Computed values

Formula	Case	Functional	Remark	Et − Ev (+1/0), a-InGa3Zn2O8 [eV]	E_CBM(a-InGa3Zn2O8) − ε(+1/0) [eV]	Et − Ev (+1/0), a-Al2O3 [eV]	E_CBM(a-Al2O3) − ε(+1/0) [eV]
Zn substituting for Al near the a-Al2O3/a-InGa3Zn2O8 interface	site in the amorphous Al2O3 film, 0.7 Å off interface 1, CN = 6 (O)	HSE06	one site in one model; the glass itself may hold the carrier; involves a charge at which the stack's own anions bond to each other; not converged with the cell's size; this method missed its lab check	0.38	2.49	0.10	5.34